At the rev-vdW-DF2//r2SCAN+rVV10 level, the ligand transfer F* + SiCl4 → Cl* + SiFCl3, which hands Cl to a top In atom (originally bonded to 6 F; already with 1 Cl in place of as many F) on (01$\bar{1}$2) InF$_3$ (A = 1.17 nm² per surface cell) (remark: not checked against measurements; other bonds change too; the product has a lower form) shows a ΔE$_r$ from isolated reactants to desorbed products of -0.06 eV and a desorption energy (E$_{des}$) of the gas-phase product of 0.70 eV.

According to rev-vdW-DF2, an ordered monolayer of the sulfonic acid C18H38O3S (R-SO3H → RSO3* + H*, R = octadecyl, H* on a surface anion) on clean rutile TiO$_2$ (110) surface (areal density 3.49 nm⁻², 2-molecule supercell) (remark: this kind of calculation missed its lab check; sensitive to the slab's thickness; such changes were mostly too negative) has a coating-induced work function change Δφ from the vacuum level shift under flat-band conditions of -0.70 eV.

According to ωB97M-V//ωB97X-D3(BJ), the gas-phase dissociation Ti(OMe)4(AsH3)⁻ (in loosely held pieces) → Ti(OMe)3(AsH3)⁻ + OCH3 (remark: not checked against measurements; a ground state's spin is unsure) has a 0 K dissociation energy of 4.29 eV.

According to harmonic transition-state theory on optB88-vdW//rev-vdW-DF2, the reaction Ir(CH2CH)(C2H4)(acac)* → Ir(C2H4)(acac)* + CH2CH* on Ir(100) (acac: acetylacetonate) (remark: the same calculation in rev-vdW-DF2 missed its lab check on barriers) has a log10 of the rate constant of the forward reaction in s⁻¹ at 200 °C of 5.2, a log10 of the rate constant of the forward reaction in s⁻¹ at 300 °C of 6.7, a log10 of the rate constant of the forward reaction in s⁻¹ at 400 °C of 7.7 and a lg(k$_{rev}$/s⁻¹) at 300 °C, site-normalised, unit coverages of 3.2.

According to r2SCAN+rVV10//rev-vdW-DF2, the reaction SiHCl3* → SiHCl2* + Cl* on Co/Si-terminated CoSi(100) precovered with 13.7 Si per nm² (1.17 nm² cell) (remark: not checked against measurements; the slab's lower magnetic state isn't used) has a ΔE$_{rxn}$ (species adsorbed separately) of -1.07 eV.

According to r2SCAN+rVV10//rev-vdW-DF2, RuF5 on Al/Ru(0001) at an Al precoverage of 13.8 atoms/nm² (1.02 nm² cell) (remark: the same calculation in rev-vdW-DF2 missed its lab check on clean surfaces; an adsorbed state may be short-lived; it may split as it lands) has an E$_{ad}$ (negative = bound) of -7.30 eV and an E$_{ads}$ − E$_{ads}$(clean surface), positive if weaker of -2.39 eV.

At the r2SCAN ΔSCF level, the (Va$_\text{La}$ + Hf$_\text{La}$) complex in hexagonal lanthanum oxide (space group P$\bar{3}$m1) (charge 0, on the O site with 4 La at 2.37 to 2.45 Å, atom: O with 3 La at 2.28 to 2.32 Å, 2.5 Å from the defect) (remark: such values missed their lab check) shows a ΔE$_B$(O 1s) relative to the same site in the perfect lattice of -0.43 eV, a ΔE$_B$(O 1s) relative to the perfect-crystal O site average of -0.30 eV, an initial-state contribution to the O 1s core-level shift relative to the same site in the perfect crystal of -0.39 eV and a screening contribution to the O 1s binding-energy shift with respect to the corresponding site in the pristine crystal of -0.04 eV.

At the HSE06 level, W$_\text{In}$ in IGZO (space group P2/m) (Ga and Zn ordered in rows, charge +1, spin 1, on the In site with 6 O at a mean 2.19 Å, about C2h symmetry, nucleus: In with 6 O at 2.14 to 2.24 Å, 3.33 Å from the atom with the most spin, mean of 4 alike) (remark: sensitive to the k-mesh; the isotropic part lacks core polarization) shows an indium-115 isotropic HFC constant of 234 MHz and an axial hyperfine parameter b for indium-115 (with A∥ = a + 2b) of 2.64 MHz.

At the r2SCAN level, Cr migration by the vacancy mechanism in Nb4N3 (space group I4/mmm) (on Nb's site, paired with a vacancy of Nb) (remark: not checked against measurements; activation energies built on it missed their lab check) shows an in-plane migration barrier, (001) plane of 3.43 eV, an upper-bound activation energy for migration in three dimensions of 4.23 eV and a highest saddle-point energy for solute jumps, relative to the most stable solute–vacancy pair of 1.90 eV.

At the rev-vdW-DF2 level, an ordered monolayer of the thiol C18H38S (R-SH → RS* + ½ H2, R = octadecyl) on bare Re(0001) substrate (areal density 5.08 nm⁻², 1-molecule supercell) (remark: this kind of calculation missed its lab check; such changes were mostly too negative) shows a ΔWF upon coating of -1.79 eV.

At the transition-state theory on RPBE with r2SCAN+rVV10's prefactor level, a single Ni adatom at a B step (with a triangular microfacet) of Mg(0001) (remark: the same calculation in r2SCAN+rVV10 missed its lab check on barriers; the adatom is metastable, as it's lower once it enters or rearranges the surface) shows a step-edge diffusion hop rate per path along the lower side of the step at 25 °C of 8.8e+07 s⁻¹, a step-edge diffusion hop rate per path along the lower side of the step at 100 °C of 7e+08 s⁻¹, a step-edge diffusion hop rate per path along the lower side of the step at 250 °C of 7.4e+09 s⁻¹ and a step-edge diffusion hop rate per path along the lower side of the step at 400 °C of 2.7e+10 s⁻¹.

At the PBEsol + non-self-consistent spin-orbit coupling on rescaled r2SCAN geometries level, an isolated [110] nanowire with a diameter of 0.64 nm, made of Mo$_3$Al (space group Pm$\bar{3}$n) (15 atoms per unit cell, composition Al$_4$Mo$_{11}$, T = 300 K, transport along the wire axis) (remark: not checked against measurements) shows a ballistic conductance of 2.39 G₀, a specific ballistic conductance G$_b$/A of 0.576 ×10¹⁵ S/m², an area-normalized ballistic conductance relative to bulk of 1.20 and a σ/σ$_{bulk}$ in the constant relaxation time approximation with τ = τ$_{bulk}$ of 0.626.

At the PBEsol ΔSCF on r2SCAN+rVV10 geometries level, a C atom (bonded to H, O and 2 C; one of 4 alike) of intact adsorbed Hf(OiPr)4 on SiO$_2$ (amorphous, 4.1 surface OH per nm²) (surface coverage 0.34 nm⁻²) (remark: its lab check passed, but had no case like this; one small patch, and a learned potential made the glass; the surface is metastable, as it has a lower form; at best metastable, as a reacted form is lower) shows an E$_B$(C 1s) (adsorbate-free surface E$_{vac}$ = 0, calibrated to one experimental line) of 291.57 eV.

At the r2SCAN on r2SCAN+rVV10 geometries level, the reaction As-Se + HCl → As-Cl + H-Se of one molecule with one As-Se bond in a-As$_2$Se$_3$ (at one 2.4 Å bond picked as typical, with the attacked As bonded to 3 Se, and the leaving Se to 1 Se and 1 As at an angle of 97° to the bond) (remark: barely checked against measurements; a learned potential made the glass; other bonds change too; probably about 0.2 eV too low, to judge by coupled cluster on molecules; the highest of 2 saddles; includes a lasting rearrangement of the glass) shows a transition-state energy relative to the gas-phase molecule and pristine glass of 1.16 eV.

According to r2SCAN-D4//ωB97X-D3(BJ), the gas-phase dissociative ionization e⁻ + W(CO)5(SMe2) → W(CO)4(SMe2)⁺ + CO + 2 e⁻ (remark: not checked against measurements) has a thermochemical threshold at 0 K of 9.27 eV.

At the RPBE//rev-vdW-DF2 level, the reaction (CH3)3CNH2* → CH3C(CH3)CH3* + NH2* on Hf/N-terminated HfN(100) shows a forward activation barrier from the adsorbed reactant of 1.32 eV and a transition-state energy referenced to the vapour-phase reactant of 1.03 eV.

At the rev-vdW-DF2 on r2SCAN+rVV10 geometries level, one Sc atom on free-standing monolayer 1H-MoTe2 with two Te vacancies, one in each face and as close as they can be (remark: the same calculation in r2SCAN+rVV10 missed its lab check) shows a relative energy of the permeation transition state (reference: isolated atom) of -3.54 eV and a relative energy of the pass-through transition state (zero: adatom on pristine sheet) of -1.83 eV.

According to r2SCAN+rVV10, cubic zinc-blende ZnO with 8.33% of the cations substituted by Na and 8.33% by Al (relaxed lattice parameters and positions (zero stress), one Zn$_{40}$Na$_4$Al$_4$O$_{48}$ SQS, no configurational averaging) has an effective number of nearest neighbors of O of 3.7 and an average first-shell bond length of O of 1.945 Å.

At the transition-state theory on rev-vdW-DF2//r2SCAN+rVV10 level, the reaction SiHCl(g) + H* → SiH2Cl* (insertion in a surface bond) at a surface Si atom on H-covered 3C-SiC(001) 2×1 surface (lateral cell area of 1.52 nm²) (remark: not checked against measurements) shows a lg(r/s⁻¹) per free surface site, gas → TS, 1 Torr, 1100 °C of 3.1, a lg(r/s⁻¹) per free surface site, gas → TS, 1 Torr, 1350 °C of 3.0, a lg(r/s⁻¹) per free surface site, gas → TS, 1 Torr, 1600 °C of 2.9, a log10 of the rate constant in s⁻¹ from the adsorbed state at 1100 °C of 12.1, a log10 of the rate constant in s⁻¹ from the adsorbed state at 1350 °C of 12.2 and a log10 of the rate constant in s⁻¹ from the adsorbed state at 1600 °C of 12.2.

At the HSE06 level, Al on Si's site next to O on N's site in beta-Si3N4 (space group P63/m) (on the N site with 3 Si neighbours at a mean 1.73 Å, net spin 0 μB at charge 0 and 1 μB at charge -1) (remark: one charge is never the lowest (negative U); from an extrapolated curve; such values missed their lab check) shows a Franck–Condon relaxation energy in charge state -1 after a vertical transition from charge state 0 of 2.10 eV.

At the DD-r2SCAN level, the (Va$_\text{Al}$ + N$_\text{O}$) complex in rhombohedral lanthanum aluminate (lowest-energy configuration for each charge state) (remark: rough, as the host's stress is far from linear; not checked against measurements) shows a dε(+2/+1)/dP, referenced to the VBM of -12 meV/GPa and a d[E$_C$ − ε(+2/+1)]/dP of 3 meV/GPa.

At the harmonic transition-state theory on r2SCAN+rVV10//rev-vdW-DF2 level, the H-transfer step from adsorbed CHCCCHCHO to the Rh(100) surface, CHCCCHCHO* → CHCCCHCO* + H* (remark: the same calculation in rev-vdW-DF2 missed its lab check on barriers) shows a log10 of the rate constant of the forward reaction in s⁻¹ at 200 °C of 10.7, a log10 of the rate constant of the forward reaction in s⁻¹ at 300 °C of 11.1, a log10 of the rate constant of the forward reaction in s⁻¹ at 400 °C of 11.4 and a lg(k$_{rev}$/s⁻¹) at 300 °C, site-normalised, unit coverages of 5.1.

At the rev-vdW-DF2 level, 4-atom Mn cluster on clean Si(100), p(2×2) asymmetric-dimer reconstruction (lowest total energy among the structures sampled, no cluster-surface reaction) (remark: the same calculation in r2SCAN+rVV10 missed its lab check; the intact adatom is only metastable; its magnetic state differs between methods; the flat form isn't level) shows a per-atom dissociation energy of the supported cluster into isolated adatoms of 0.28 eV.

At the HSE06 on r2SCAN geometries level, an H atom (neighbours Ga at 1.62 Å (which has 3 O), Zn at 1.97 Å (3 O); nearest O at 2.76 and 2.85 Å) at an O vacancy holding one H (charge 0; as H on metal; the missing O was bonded to 1 Ga and 3 Zn; nearest metals Ga at 2.0 Å, Zn at 2.0 Å, Zn at 2.3 Å, Zn at 2.4 Å and Ga at 3.6 Å) in amorphous Ga-Zn oxide (Ga:Zn = 1:2) (remark: a learned potential made the glass; this form is never the stable one in HSE06) shows a site-projected s spin magnetisation (PAW sphere) of 0.008 electrons.

According to harmonic transition-state theory on r2SCAN+rVV10//rev-vdW-DF2, the reaction Mo(C6H6)2* → Mo(C6H6)* + C6H6* on Si-terminated tetragonal MoSi2(112) precovered with 4.8 CH3 per nm² (1.65 nm² cell) (remark: the same calculation in rev-vdW-DF2 missed its lab check on clean surfaces' barriers; the barrier may be too high, as the path starts above the reactants' lowest state; the layer rearranges into a higher form than its reference, and a lower one may exist; the path may rise further; only an estimate, as no saddle converged; may be too fast, as any rise to the separated fragments isn't counted) has a log10 of the rate constant of the forward reaction in s⁻¹ at 200 °C of 1.7, a log10 of the rate constant of the forward reaction in s⁻¹ at 300 °C of 3.4, a log10 of the rate constant of the forward reaction in s⁻¹ at 400 °C of 4.6 and a log10(s$_r$) at 300 °C, with s$_r$ the reactive sticking coefficient without blocking by the layer of -8.2.

According to HSE06 on r2SCAN geometries, SnO$_2$ (P42/mnm) doped on the O site at an atomic ratio I/(I+O) of 2.08% (1.1×10²¹ cm⁻³) (dopants neutral and periodically arranged, cell fixed at undoped r2SCAN, Wyckoff site symmetry m, no SOC) (remark: this method missed its lab check; another form is close in energy, and other methods may prefer it; the Fermi level is uncertain) has an E$_F$ − E$_V$ of 4.212 eV and a shift of the absorption edge to higher energy of 1.577 eV.

At the HSE06 level, the (Ga$_\text{As}$ + B$_\text{Ga}$) complex in gallium arsenide (lowest-energy configuration for each charge state) (remark: the spin is unsure) shows a (0/-) thermodynamic transition level above the valence band edge of 0.56 eV, a dε(0/-1)/dP, referenced to the VBM of -31 meV/GPa and a d[E$_C$ − ε(0/-1)]/dP of 148 meV/GPa.

At the r2SCAN+rVV10 on rev-vdW-DF2 geometries level, an ordered monolayer of the amine C4H11N (R-NH2 → RNH2*, R = butyl) on unmodified TiC (100) surface (areal density 5.36 nm⁻², 1-molecule supercell) (remark: not checked against measurements) shows a SAM formation energy per molecule vs the unfunctionalized surface and gas-phase precursor (negative if exothermic) of -1.12 eV and a bare-substrate work function of 4.54 eV.

At the ωB97X-D3(BJ) level, the reactant complex of the gas-phase abstraction TaH3Cp2 + NH2 → TaH2Cp2 + NH3 (in the doublet electronic state) shows an entropy relative to the separated reactants at 298 K and 1 bar of -114.0 J/(mol K), a Σq_Hirshfeld (atoms of reactant 1) of 0.01 e and a net unpaired spin population on the atoms from the first reactant of 0.02.

At the r2SCAN level, an excess oxygen atom in a-Ti$_{47}$N$_{33}$O$_{20}$ (no ZPVE, mean of per-cell values) (remark: not checked against measurements; a cell of the glass isn't fully settled; the settled glass's own saddles weren't calculated, which makes the barrier unsure; one hop may have a higher saddle; an unconverged hop may be higher; exchange with the host's own atoms wasn't searched, and may be easier; for H in metallic glasses such barriers are mostly above the measured ones; a learned potential made the glass) shows an E$_a$,perm (per atom, vs. triplet O$_2$ gas) of -2.18 eV.

At the r2SCAN level, an O atom (bonded to 3 In; 2.88 Å from the defect) at interstitial H (charge +1; as a hydroxyl; nearest metals In at 2.5 Å, In at 2.6 Å, In at 2.7 Å, In at 2.8 Å and Zn at 2.9 Å) in a-InZnO (In:Zn = 5:1) (remark: not checked against measurements; a learned potential made the glass; without the cell's charged background, about 0.2 eV higher per unit of positive charge; with the core hole its sign may differ) shows an O 1s binding energy shift without final-state effects, relative to the O average in the defect-free film of -0.06 eV and an O 1s binding energy shift without final-state effects, relative to the same atom in the absence of the defect of -0.23 eV.

According to LAK ΔSCF on r2SCAN geometries, the nearest metal to an H on metal at an O vacancy holding one H (charge +1) in amorphous In-Ga-Zn oxide (In:Ga:Zn = 1:2:1) (remark: not checked against measurements; a learned potential made the glass; some sites include a lasting rearrangement of the glass) has a 1σ spread of the Ga 2p core-level binding-energy shift over 18 sites where that atom is Ga of 0.19 eV and a 1σ spread of the Zn 2p core-level binding-energy shift over 4 sites where that atom is Zn of 0.35 eV.